{"compound": "Ti2CuNi3Al2", "space_group": "P-4m2", "method": "r²SCAN-L", "volume [Å³ per atom]": 12.8}
{"compound": "In4BSb5", "space_group": "Imm2", "method": "DFT-HSE06", "volume [Å³ per atom]": 31.0}
{"compound": "MgRuO4F", "space_group": "C2/m", "method": "SevenNet-l3i5 (machine-learned potential)", "volume [Å³ per atom]": 16.5}
{"compound": "BeHg3Se2Te2", "space_group": "Pmm2", "method": "PET-OMat-S+D3(BJ) (machine-learned potential)", "volume [Å³ per atom]": 28.5}
{"compound": "AgB", "space_group": "I4/mmm", "method": "DFT-r2SCAN", "volume [Å³ per atom]": 14.3}
{"compound": "V3Rh2Pt", "space_group": "P4/mmm", "method": "DFT-PBEsol", "volume [Å³ per atom]": 13.4}
{"compound": "TaVGe", "space_group": "P4/nmm", "method": "DFT-PBEsol", "volume [Å³ per atom]": 14.9}
{"compound": "Cu2ZrP2", "space_group": "P-3m1", "method": "DFT-HSE06", "volume [Å³ per atom]": 15.5}